| Formula | Symmetry | System | Functional | Remark | Result |
|---|---|---|---|---|---|
| amorphous InGaZnO4 (a-InGaZnO4) | - | In atom (neighbours O at 2.08, 2.11, 2.12, 2.19 and 2.27 Å; nearest metal Ga at 2.93 Å; 5.14 Å from the defect) at an O vacancy (charge +1; the missing O was bonded to 1 In, 2 Ga and 1 Zn; nearest metals Ga at 2.0 Å, In at 2.4 Å, Ga at 2.5 Å, Ga at 2.8 Å and Zn at 2.9 Å) | HSE06 on r2SCAN geometries | not checked against measurements; a learned potential made the glass; it may ionize in a larger cell; this method's Ga and In couplings were 30 to 70% too small in two measured radicals; the isotropic part lacks core polarization; this form is never the stable one in HSE06 | isotropic hyperfine interaction with the indium-115 nucleus 124 MHz; smallest-magnitude principal value of the ¹¹⁵In hyperfine tensor 119 MHz; ¹¹⁵In A-tensor principal value (middle by absolute value) 120 MHz; ¹¹⁵In A-tensor principal value (largest by absolute value) 132 MHz |
| an N dangling bond (backed by two Si and one Ga) near the interface of Si3N4 on the polar faces of Al0.25Ga0.75N | - | 1.5 Å into the amorphous Si3N4 from interface 1, the metal face, (0001), of Al0.25Ga0.75N against Si3N4, total charge 0, reaction: N• + H2 → N-H + H | HSE06 + transition-state theory with a kT/h prefactor | one path at one site in one model; the bonds that change differ from those named; the released atom ends up bonded, not free; more than one step, with one saddle converged; not checked against measurements | base-10 logarithm of the reverse rate constant (s⁻¹) including zero-point energy at 125 °C -17.0; base-10 logarithm of the reverse rate constant (s⁻¹) including zero-point energy at 400 °C -4.5 |
| two-atom system of uncharged Ga and Te in free space | - | μ < 0 if Te is δ−, lowest-energy electronic solution found | scalar-relativistic r2SCAN | the basis may hold a barely bound electron too tightly | dipole moment at a separation of 0.4 Å -1.72 D |
| the reactant complex of the gas-phase reaction MoOF4 + Si(OH)(NH2)3 → MoO(OSi(NH2)3)F3 + HF | - | singlet; second reactant: a molecular model of a silanol on nitride; surface modeled: silicon nitride | ωB97X-D3(BJ) | - | H–F distance (bond formed in the reaction) 2.11 Å; MBO of the H–F bond that forms in the reaction 0.00 |
| 4H-SiC | P63mc | Ti on Si's site, 4H polytype, charge 0, on the Si site with 4 C at 1.88 to 1.89 Å, atom: C with 3 Si at 1.86 to 1.87 Å and 1 Ti at 2.00 Å, 2.0 Å from the defect | HSE06 ΔSCF on r2SCAN geometries | such values missed their lab check | C 1s core-level shift relative to the same site in the perfect crystal -0.47 eV; C 1s XPS chemical shift vs. the mean of all carbon sites in the defect-free crystal -0.50 eV |
| the gas-phase dissociative ionization e⁻ + SiMeF2 → SiF2⁺ + CH3 + 2 e⁻ | - | - | CCSD(T)//ωB97X-D3(BJ) | not checked against measurements | thermodynamic energy threshold E_thr at 0 K 12.52 eV |
| gas-phase dissociative ionization e⁻ + GaH2(OEt) → GaH2 + OEt⁺ (rearranged) + 2 e⁻ | - | - | ωB97M-V//ωB97X-D3(BJ) | not checked against measurements | thermodynamic energy threshold E_thr at 0 K 10.21 eV |
| amorphous GaZnO_x (Ga/Zn = 1/1) | - | Ga atom (bonded to 5 O at 1.87 to 2.00 Å), defect-free, melt-quenched sample 2 | LAK on r2SCAN geometries | such values missed their lab check; a learned potential made the glass | ⁷¹Ga quadrupole coupling C_Q (eQV_zz/h) 18.7 MHz |
| a free-standing (001) film of 7 cation layers cut from monoclinic (P21/c) Hf0.5Zr0.5O2 | - | Hf and Zr in alternate planes, bare | r2SCAN+rVV10 | not checked against measurements | γ_surf (mean of both faces) 1.93 J/m^2; E − E(bulk monoclinic P21/c) 458.1 meV per cation; ΔE_bulk of the parent phase relative to the m-phase (P21/c) 0.4 meV per cation; absolute vacuum-level difference between the two surfaces 0.11 eV |
| hydroxylated HfO2 (monoclinic) (-111), 2.3 terminal + 2.3 bridging OH/nm^2 | - | reaction O-H* + WF6 → O-WF5* + HF (first ligand exchange), 1.31 nm² surface cell | ωB97M-V//r2SCAN+rVV10 | not checked against measurements; other bonds change too | precursor-state adsorption energy before reaction (negative = bound) -2.86 eV; reaction energy from separated reactants to separated products -2.36 eV; E(adsorbed products) − E(separated reactants), before desorption -2.21 eV |
| loss of a neutral B atom on electron ionization of gaseous B(OH) to leave OH⁺ and 2 free electrons | - | - | PBE0-D3(BJ)//ωB97X-D3(BJ) | not checked against measurements | thermodynamic energy threshold E_thr at 0 K 19.62 eV |
| Al2O3 on GaN(0001) | - | O atom (bonded to 2 Al at 1.69 to 1.71 Å with an angle of 98°; 2.9 Å from the defect's centre; 5.1 Å into the amorphous Al2O3 from the interface at the Ga face (0001) of GaN) at an O vacancy (charge +2; 4.8 Å into the amorphous Al2O3 from the interface at the Ga face (0001) of GaN) in a stack | HSE06 | one small model of the interface; the glass has partly ordered; includes a wider rearrangement of the stack | ground-state IAO charge of O -0.97 e |